Computed values

## Th2Pd2In (P4/mbm)
DFT (r2SCAN) results
volume per atom: 24.0 A^3/atom

## LiSiON (Pca21)
DFT (r2SCAN) results
volume per atom: 9.8 A^3/atom